DFT results

Q: What does PBE give for a neutral carbon-site vacancy in NbC [I4/mmm] (biaxially strained by +1.6% in the (001) plane, cell of 32 atoms)?
A: The mean outward shift of the defect site's first shell of neighbours is 0.138 Å and the largest shift of a host atom is 0.149 Å.

Task: estimate the PBEsol result for a neutral germanium-site vacancy in GeSb₂Te₄ [R3̄m] (28-atom supercell).
Answer: mean outward shift of the defect site's first shell of neighbours -0.080 Å and largest shift of a host atom 0.380 Å

Q: What does PBE give for a neutral Ge vacancy in GeSi3 [R-3m] (32-atom cell)?
A: The mean outward shift of the defect site's first shell of neighbours is -0.136 Å and the largest shift of a host atom is 0.160 Å.

Task: estimate the r2SCAN result for a neutral C vacancy (next to 5 Nb and 1 Ti) in TiTaNb2C4 [P4mm] (32-atom cell).
Answer: mean outward shift of the defect site's first shell of neighbours 0.083 Å and largest shift of a host atom 0.099 Å

Task: estimate the PBEsol result for a neutral indium-on-aluminum antisite (site 2 of 3) in ordered In₀.₅Al₁.₅O₃ [R3] (40-atom supercell).
Answer: mean outward shift of the defect site's first shell of neighbours 0.149 Å and largest shift of a host atom 0.206 Å

Q: What does PBE give for a neutral Ta vacancy in TaNb3Sb4 [Pmm2] (32-atom cell)?
A: The mean outward shift of the defect site's first shell of neighbours is -0.109 Å and the largest shift of a host atom is 0.132 Å.

Task: estimate the r2SCAN result for a neutral carbon-site vacancy (next to 1 Hf and 5 Ti) in Hf₂Ti₄C₃N₃ [Cm] (36-atom supercell).
Answer: mean outward shift of the defect site's first shell of neighbours 0.114 Å and largest shift of a host atom 0.140 Å

Task: estimate the r2SCAN result for a neutral antimony-site vacancy in nisbite (NiSb₂) (24-atom supercell).
Answer: mean outward shift of the defect site's first shell of neighbours 0.077 Å and largest shift of a host atom 0.187 Å

Task: estimate the r2SCAN result for a neutral zirconium-site vacancy (site 4 of 4) in ordered Hf₀.₁₂₅Zr₀.₈₇₅N [C2/m] (32-atom supercell).
Answer: mean outward shift of the defect site's first shell of neighbours 0.098 Å and largest shift of a host atom 0.126 Å

Q: What does PBEsol give for a neutral gallium-site vacancy (site 1 of 2) in Ga₂AlAs₃ [P3m1] (24-atom supercell)?
A: The mean outward shift of the defect site's first shell of neighbours is -0.254 Å and the largest shift of a host atom is 0.343 Å.

Task: estimate the r2SCAN result for a neutral titanium-site vacancy (next to 6 N) in Ti₆CN₅ [P1̄] (24-atom supercell).
Answer: mean outward shift of the defect site's first shell of neighbours 0.083 Å and largest shift of a host atom 0.089 Å

Q: What does LDA give for a neutral O vacancy (next to 2 Ta) in K2TaNbO6 [P4/mmm] (30-atom cell)?
A: The mean outward shift of the defect site's first shell of neighbours is 0.147 Å and the largest shift of a host atom is 0.193 Å.

Q: What does PBEsol give for a neutral Mg vacancy in MgZnO2 [P3m1] (36-atom cell)?
A: The mean outward shift of the defect site's first shell of neighbours is 0.216 Å and the largest shift of a host atom is 0.244 Å.

Q: What does PBEsol give for a neutral oxygen-site vacancy (site 1 of 4) in YNbO₄ [P2₁] (24-atom supercell)?
A: The mean outward shift of the defect site's first shell of neighbours is 0.029 Å and the largest shift of a host atom is 0.160 Å.

Q: What does PBEsol give for a neutral titanium-site vacancy in ordered Zr₀.₂Ti₀.₈N [I4/m] (30-atom supercell)?
A: The mean outward shift of the defect site's first shell of neighbours is 0.089 Å and the largest shift of a host atom is 0.122 Å.

Task: estimate the PBEsol result for a neutral tin-site vacancy (site 1 of 2) in ordered Sn₀.₇₅Ge₀.₂₅O₂ [Immm] (24-atom supercell).
Answer: mean outward shift of the defect site's first shell of neighbours 0.042 Å and largest shift of a host atom 0.084 Å

Task: estimate the PBEsol result for a neutral gallium-on-arsenic antisite in Al₂GaP₂As [Imm2] (30-atom supercell).
Answer: mean outward shift of the defect site's first shell of neighbours 0.020 Å and largest shift of a host atom 0.126 Å

Task: estimate the PBEsol result for a neutral silicon-site vacancy in TiSi [Cmmm] (biaxially strained by +0.8% in the (010) plane, cell of 32 atoms).
Answer: mean outward shift of the defect site's first shell of neighbours -0.016 Å and largest shift of a host atom 0.059 Å

Q: What does PBEsol give for a neutral potassium-site vacancy in perovskite KMgF₃ (40-atom supercell)?
A: The mean outward shift of the defect site's first shell of neighbours is 0.075 Å and the largest shift of a host atom is 0.075 Å.

Task: estimate the PBE result for a neutral nitrogen-site vacancy (next to 1 Al, 2 Ga and 1 In) in ordered In₀.₅Al₀.₂₅Ga₀.₂₅N [Pm] (32-atom supercell).
Answer: mean outward shift of the defect site's first shell of neighbours 0.040 Å and largest shift of a host atom 0.325 Å

Task: estimate the PBEsol result for a neutral aluminum-site vacancy in ordered Sc₀.₅In₀.₂₅Al₀.₂₅N [R3̄m] (32-atom supercell).
Answer: mean outward shift of the defect site's first shell of neighbours 0.128 Å and largest shift of a host atom 0.131 Å

Task: estimate the PBEsol result for a neutral lead-on-titanium antisite in macedonite (PbTiO₃) (biaxially strained by +2% in the (001) plane, cell of 40 atoms).
Answer: mean outward shift of the defect site's first shell of neighbours 0.134 Å and largest shift of a host atom 0.213 Å

Task: estimate the PBE+D3(BJ) result for a neutral gallium-on-indium antisite in ordered In₀.₂₅Ga₀.₇₅Te₀.₅Se₀.₅ [P3m1] (32-atom supercell).
Answer: mean outward shift of the defect site's first shell of neighbours -0.137 Å and largest shift of a host atom 0.205 Å

Q: What does PBE give for a neutral palladium-site vacancy (site 2 of 3) in vysotskite (PdS) [P4₂/m] (32-atom supercell)?
A: The mean outward shift of the defect site's first shell of neighbours is 0.035 Å and the largest shift of a host atom is 0.057 Å.